DFT results

When the point defect F_C in 4H-silicon carbide (4H polytype, hexagonal (h) C site, neutral, 1 unpaired electron, F relaxed off the site) is calculated with PBEsol (partly with r2SCAN force constants) + T-matrix (remark: not checked against measurements; leaves out scattering by the defect's spin or reorientation; from a small supercell, whose images affect the defect strongly; rough, as an atom is too loosely held to be harmonic), the resonant phonon-scattering frequency is 3.5 THz.